As2Mg in I4_122 | AM05 | theoretical energy band gap 0.96 eV
PtTa in P4/mmm | PBEsol | Debye temperature from elastic wave velocities 339.9 K
GaNbO6Sr2 in I4/m | PET-OMAD-S (machine-learned potential) | lowest optical phonon frequency at Γ (imaginary shown as negative) 26.43 cm-1
Cr2I6Pb in C2/m | rVV10 | average volume per atom 36.4 Å³/atom
As4In5Sb in I-4m2, ε_[001] = +0.8%, uniaxial | WC | energy difference ΔE with respect to the unstrained lattice 0.270 meV per atom | axial stress under uniaxial loading (tensile positive) 0.363 GPa
AgCu3O2 in P2 | r²SCAN | lowest optical phonon frequency at Γ (imaginary shown as negative) 28.85 cm-1
Ta2CuAl in I4/mmm | r²SCAN | crystallographic density Dx 12.02 g/cm³ | average nearest-neighbour interatomic distance 2.789 Å | a-axis lattice constant 3.944 Å | unit-cell edge length c 8.039 Å | mean distance between the tantalum site and the 12 closest atoms 2.807 Å
IrRhSnZn in F-43m | HSE06 | formation energy from the elements -0.50 eV/atom